DFT results

We ran DFT-HSE06 on a (100) slab of tetragonal LaRh2P2 (P4/nmm, tetragonal) (12.5 Å film) and found that its density of states within about 0.2 eV of the Fermi energy is 0.243 states/eV per atom.

We ran DFT-r2SCAN on the neutral Al vacancy (V_Al) (next to 4 Al, 4 Ir and 4 Pt) in tetragonal IrPt2Al3 (I4/mmm, tetragonal) (24-atom cell) and found that its mean outward NN displacement Δr around the defect is -0.016 Å and its maximum atomic displacement in the host lattice is 0.122 Å.